Simulation summary

compound & system & method & remark & ΔE$_{elec}$ of reaction [eV] & ΔG at 200 °C with each gas at 1 bar [eV] & ΔG at 300 °C with each gas at 1 bar [eV] & ΔG at 400 °C with each gas at 1 bar [eV] \\
\hline
reaction Pt(CH3)2(CO)2(g) + HCOOH(g) → Pt(s) + CO2(g) + 2 CO(g) + 2 CH4(g) & - & optB88-vdW//rev-vdW-DF2 & this method missed its lab check, putting depositions too far uphill & -0.84 & -2.70 & -3.05 & -3.39 \\
reaction 2 Mo(C6H6)2(g) + 1/2 (CH3)2NNH2(g) → Mo2N(s) + 4 C6H6(g) + CH4(g) & - & r2SCAN+rVV10//rev-vdW-DF2 & this method missed its lab check, putting depositions too far uphill & -4.90 & -6.85 & -7.24 & -7.62 \\
the reaction Ru(hfac)2(CO)2(g) + CH3CH2OH(g) → Ru(s) + 2 Hhfac(g) + CH3CHO(g) + 2 CO(g) & Hhfac: hexafluoroacetylacetone (enol), hfac: hexafluoroacetylacetonate & optB88-vdW//rev-vdW-DF2 & this method missed its lab check, putting depositions too far uphill & 3.00 & 0.23 & -0.29 & -0.80 \\
reaction Ni(iPr-amd)2(g) + Al(CH3)3(g) → NiAl(s) + 2 CH3CH(CH3)NC(CH3)NC(CH3)CH3(g) + 3/2 C2H4(g) + 5/2 H2(g) & iPr-amd: N,N'-diisopropylacetamidinate & rev-vdW-DF2 & this method missed its lab check, putting depositions too far uphill & 1.00 & -2.18 & -2.72 & -3.27 \\
the reaction 2 Ni(iPr-dad)2(g) + 3 [Al(CH3)2Cl]2(g) → Ni2Al3(s) + 3/2 AlCl3(g) + 3/2 AlCl(g) + 12 CH3CCH(g) + 8 HCN(g) + 22 H2(g) & iPr-dad: 1,4-diisopropyl-1,4-diazabutadiene & optB88-vdW//rev-vdW-DF2 & this method missed its lab check, putting depositions too far uphill & 47.75 & 14.34 & 8.61 & 2.87 \\
reaction Cu(P(CH3)3)Cp(g) + 1/6 (CH3)3CNH2(g) → Cu(s) + CpH(g) + P(CH3)3(g) + 1/6 CH3CCH(g) + 1/6 HCN(g) & - & rev-vdW-DF2 & this method missed its lab check, putting depositions too far uphill & 0.55 & -0.33 & -0.49 & -0.65 \\
reaction Rh(hfac)(CO)2(g) + 5/2 H2(g) → Rh(s) + 2 CF3CHO(g) + 2 CO(g) + CH4(g) & hfac: hexafluoroacetylacetonate & rev-vdW-DF2 & this method missed its lab check, putting depositions too far uphill & 1.01 & -0.38 & -0.70 & -1.02 \\
reaction NiCp2(g) + 5 N2H4(g) → Ni(s) + 10 HCN(g) + 10 H2(g) & - & RPBE//rev-vdW-DF2 & this method missed its lab check, putting depositions too far uphill & 7.99 & -4.24 & -6.21 & -8.20 \\
reaction Hf(N(CH3)2)4(g) + SiH3CH3(g) → HfSi(s) + 4 CH3NCH2(g) + 3 H2(g) + CH4(g) & - & rev-vdW-DF2 & this method missed its lab check, putting depositions too far uphill & 4.63 & 0.21 & -0.57 & -1.36 \\